First-principles data

| compound | space group | system | theory | remark | result |
|---|---|---|---|---|---|
| La2Ir2Sn | Immm | - | r²SCAN | - | absolute value of the nuclear quadrupole coupling constant of iridium 500 MHz; highest zero-field quadrupole resonance frequency of the Ir nuclei 270 MHz |
| Ca6PN2 | C2/m | - | r²SCAN | - | Ca 3d contribution to N(EF) in states per eV per Ca atom 0.032; P 3p contribution to N(EF) in states per eV per P atom 0.031; N 2p contribution to N(EF) in states per eV per N atom 0.010 |
| Rb2RuF8 | C2/m | - | r²SCAN shifted to the HSE06 gap | - | refractive index for 589 nm light polarised at an angle of 20° to the a-axis 1.52; principal refractive index at 589 nm (axis inclined 43° to c) 1.64 |
| K2UBr2Cl4 | C2/m | - | r²SCAN+U shifted to the HSE06 gap | - | E_onset (direct absorption, α = 10/μm) 5.59 eV |
| Cu2HgSiTeS3 | Cm | - | GW (G0W0@r²SCAN) | - | calculated Eg 1.19 eV |
| Ag3(CO3)2 | P-1 | - | r²SCAN+rVV10 | - | energy separation to the next valence band of the same spin 0.43 eV |
| Ca3HfZr2N6 | C2/m | Nb_Hf defect, in the growth that favours it most | r²SCAN with HSE06 band edges | further charges may be stable | energy of formation for net charge +1 with the electron chemical potential at the VBM -1.44 eV; energy of formation for net charge 0 with the electron chemical potential at the VBM -0.03 eV |
| CuIrAsO6 | C2/c | - | r²SCAN+U | - | absolute value of the nuclear quadrupole coupling constant of iridium 174 MHz; highest zero-field quadrupole resonance frequency of the Ir nuclei 87.8 MHz |